Simulation summary

* gaseous Al(SiH3)3, name: tris(silyl)aluminium: ωB97M-V//ωB97X-D3(BJ) ΔE_relax (cation, neutral geometry → cation geometry) -0.86 eV, E(anion, optimized) − E(anion, neutral geometry) -0.30 eV